First-principles data

At the HSE06+D3(BJ) level, a nanosheet of Sn3TaS4Se4 in Pm (1 layer) shows a calculated band-gap energy of 0.00 eV.
According to mBEEF, Ag2PrLaO5 in Cm has an average DOS within approximately ±0.4 eV of the Fermi level of 0.446 states/eV per atom, a spin polarisation near the Fermi level of 52.31 % and a largest local magnetic moment (spin contribution) of 1.622 μ_B.
According to r²SCAN+SOC, the point defect In_Al in AlOsMoLi in F-43m (1 in 8) has an average DOS within approximately ±0.4 eV of the Fermi level of 0.190 states/eV per atom.
At the PET-OMat-S (machine-learned potential) level, the point defect Zr_Ta in CoTaSi in F-43m (1 in 8) shows a substitution energy of -0.33 eV.